DFT results

Task: estimate the hybrid DFT (HSE06) result for tetragonal BiCa2Rb2Sb (P4mm) (+3% [100] uniaxial strain, lateral dimensions fixed).
Answer: calculated direct gap Eg,dir 1.695 eV

Q: What does DFT (r2SCAN) give for Be4SeO7 (F-43m)?
A: The calculated direct gap Eg,dir is 0.721 eV.

Task: estimate the DD-r²SCANH+SOC result for tetragonal Cl4Fr5H (I4/m).
Answer: calculated direct gap Eg,dir 5.798 eV

Task: estimate the DSH result for Bi2STeCl2 (P3m1) (-1% uniaxial strain along [0001]).
Answer: calculated direct gap Eg,dir 1.921 eV

Task: estimate the evGW0@r²SCAN result for BeHg3TeS3 (R3m).
Answer: calculated direct gap Eg,dir 1.247 eV

Q: What does hybrid DFT (HSE06) give for Au2ZnSiTe4 (I-42m)?
A: The calculated direct gap Eg,dir is 0.287 eV.

Q: What does hybrid DFT (HSE06) give for rhombohedral Cd3Mg2S5 (R3m)?
A: The calculated direct gap Eg,dir is 2.696 eV.

Task: estimate the OFR2 result for trigonal Al2As6Ga3In (P3m1).
Answer: calculated direct gap Eg,dir 0.461 eV